{"compound": "GaIn3Se3Te", "space_group": "P3m1", "method": "MACE-MPA-0+D3(BJ) (machine-learned potential)", "G_VRH [GPa]": 13.47, "aggregate Young's modulus Y (VRH) [GPa]": 34.82, "single-crystal elastic constant C11 [GPa]": 59.70, "single-crystal elastic constant C12 [GPa]": 22.11, "single-crystal elastic constant C13 [GPa]": 11.97, "single-crystal elastic constant C33 [GPa]": 44.83}
{"compound": "MgNiCr2O8", "space_group": "C2/m", "method": "MACE-MPA-0 (machine-learned potential)", "G_VRH [GPa]": 38.93, "aggregate Young's modulus Y (VRH) [GPa]": 96.98, "highest Γ-point phonon frequency of the simulation cell [cm^-1]": 947.1, "energy of mixing ΔE_mix (reference states: MgCrO4 and NiCrO4, both in space group Cmcm) [meV per atom]": 0.508, "Poisson's ratio νH in the Hill approximation": 0.246, "longitudinal acoustic velocity (polycrystalline average) [km/s]": 5.764}